ordered Hf0.5Ti0.5Si [P21/m], -1% strain applied along the [010] axis
functional: DFT-LDA
volume: 15.3 Å³ per atom

bismuth manganese telluride (BiMnTe3) [C2/m]
functional: rev-vdW-DF2
density of states within about 0.2 eV of the Fermi level: 0.301 states/eV per atom
largest spin moment on one atom: 2.921 μB